Simulation summary

According to HSE06, an O-vacancy center near the interface of a nitrided SiO2 gate dielectric on polar-oriented 4H-SiC (depth 4.6 Å in a-SiO2 from interface 1, Si-face 4H-SiC(0001)/nitrided SiO2, site bound to 2 Si) (remark: one site in one model; this method missed its lab check) has an ε(+2/0) − E_VBM, 4H-SiC of 0.00 eV, an ε(+2/0) relative to the conduction band minimum of 4H-SiC, measured downward of 3.14 eV, an ε(+2/0) − E_VBM, a-SiO2 of 2.52 eV and a conduction band minimum of amorphous SiO2 minus the (+2/0) charge transition level of 4.96 eV.